According to DD-r2SCANH, monoclinic Ba$_2$CN$_2$Cl$_2$ in C2/m (cell parameters taken from Eu$_2$CN$_2$Cl$_2$) has a computed smallest direct gap of 6.301 eV. According to r2SCAN, AlB2-type NbB2 in P6/mmm has a near-Fermi-level density of states (DOS, window half-width ≈ 0.2 eV) of 0.338 states/eV per atom and a Fermi velocity averaged over the Fermi surface of 8.424 10⁵ m/s. According to r2SCAN, tetragonal Pt$_5$Mn in P4/mmm (remark: not the ground state) has a near-Fermi-level density of states (DOS, window half-width ≈ 0.2 eV) of 1.024 states/eV per atom, a spin polarization P close to the Fermi level of 25.65 %, an arithmetic mean of the Voigt and Reuss shear moduli of 72.34 GPa, a Young's modulus E in the Hill approximation of 196.7 GPa, a C$_{11}$ of 374.9 GPa and a C$_{12}$ of 137.2 GPa. According to HSE06, monoclinic Mg$_6$Te$_5$Se in C2/m (+2.4% shear deformation between [001] and [010]) has a computed VBM–CBM gap of 1.06 eV.